DFT results

[DD-r2SCANH with spin-orbit coupling] LuCu3O6 (C2/m): excess of the smallest direct bandgap over the fundamental bandgap at the DD-r2SCANH level = 0.32 eV